| Formula | Symmetry | System | Functional | Remark | Surface energy [J/m²] |
|---|---|---|---|---|---|
| Sc4TiIn5 | P4/mmm | (110) surface, 8.8 Å film | DFT (LDA) | doubtful: it includes the strain energy of another functional's geometry | 1.3 |
| CaZn2GaAl(100) surface | I-4m2 | slab thickness = 6.1 Å | PET-OMat-S (machine-learned potential) | - | 0.8 |
| CrZrTaC3(010) surface | Imm2 | slab thickness = 8.9 Å | r2SCAN+rVV10 | - | 1.9 |
| Ta2V2C3(001) surface | C2/m | slab thickness = 5.0 Å | DFT-PBEsol | - | 2.6 |
| Ag4Cu(001) surface | C2/c | slab thickness = 4.6 Å | DFT-PBEsol | - | 1.0 |
| Mg4Pd5Au(110) surface | P4/mmm | slab thickness = 6.8 Å | DFT (r2SCAN) | - | 1.2 |
| Sc3Sb2Te(100) surface | C2/m | slab thickness = 14.5 Å | r2SCAN+SOC | - | 0.5 |
| LaPtInGa2(100) surface | P4/nmm | slab thickness = 6.6 Å | HISS+SOC | doubtful: it includes the strain energy of another functional's geometry | 1.1 |
| Zr3Ir2RhAl3 | P-62m | (10-10) surface, 18.3 Å film | r2SCAN+SOC | doubtful: it includes the strain energy of another functional's geometry | 2.2 |
| Ni2Ag2In5Bi(11-20) surface | P3m1 | slab thickness = 6.8 Å | hybrid DFT (HSE06) | doubtful: it includes the strain energy of another functional's geometry | 0.5 |
| Nb4AlC2P(11-20) surface | P-6m2 | slab thickness = 7.9 Å | DFT (r2SCAN) | - | 2.6 |
| Ti2NbSn | Cmcm | (001) surface, 9.4 Å film | DFT (LDA) | doubtful: it includes the strain energy of another functional's geometry | 2.1 |
| Ta3AsP2 | P-6m2 | (11-20) surface, 9.9 Å film | HISS | doubtful: it includes the strain energy of another functional's geometry | 2.7 |
| AlGeO3(11-20) surface | P-31m | slab thickness = 9.7 Å | hybrid DFT (HSE06) | - | 1.5 |
| MgTiN2(11-20) surface | R-3m | slab thickness = 4.5 Å | hybrid DFT (HSE06) | - | 3.1 |
| RuRhCoAl | P3m1 | (11-20) surface, 6.8 Å film | HISS | doubtful: it includes the strain energy of another functional's geometry | 2.0 |